DFT results

crystal; space group; system; method; remark; step dipole moment per period (positive if it lowers the work function) [D]
CoSi₂; -; open step edge parallel to [112̄] between (111) terraces, fluorite structure, unreconstructed, terrace ending in a whole Si-Co-Si layer, one layer high, from the vicinal (597) surface with terraces 13.2 Å wide, lowest-energy edge termination in PBEsol at midway chemical potentials, whose least coordinated atom is Si with 5 neighbours, with 1 more Si atom per period than the crystal and its terraces would have; RPBE on rescaled PBEsol geometries; "rough, as it depends on the slab's thickness; such dipoles came out smaller than the few measured ones"; 0.249
NTi; Fm3̄m; [112̄]-oriented open step on the nitrogen-terminated (111) face, unreconstructed, one layer high, from the vicinal (243) surface with terraces 8.9 Å wide, lowest-energy edge termination in PBEsol at midway chemical potentials, whose least coordinated atom is N with 3 neighbours, with 1 fewer N atom per period than the crystal and its terraces would have; r2SCAN+rVV10 on rescaled PBEsol geometries; such dipoles came out smaller than the few measured ones; 2.670
Ti; P6₃/mmc; open step edge parallel to [11̄00] between (0001) terraces, unreconstructed, one layer high, from the vicinal (11-29) surface with terraces 6.5 Å wide, mean of two alternating steps; r2SCAN+rVV10 on rescaled PBEsol geometries; "run without spin, though a magnetic state lies lower; such dipoles came out smaller than the few measured ones"; 0.789
Rh; Fm3̄m; ledge along [001] on the (110)-oriented surface, unreconstructed, one layer high, from the vicinal (430) surface with terraces 9.3 Å wide; RPBE on rescaled PBEsol geometries; "rough, as it depends on the slab's thickness; such dipoles came out smaller than the few measured ones"; 0.015
Ni; Fm3̄m; A-type step on the (111) surface, unreconstructed, one layer high, from the vicinal (335) surface with terraces 7.8 Å wide; PBEsol; such dipoles came out smaller than the few measured ones; 0.129
W; Im3̄m; ledge along [010] on the (100)-oriented surface, unreconstructed, one layer high, from the vicinal (901) surface with terraces 14.2 Å wide; r2SCAN+rVV10 on rescaled PBEsol geometries; "rough, as it depends on the slab's thickness; such dipoles came out smaller than the few measured ones"; 0.042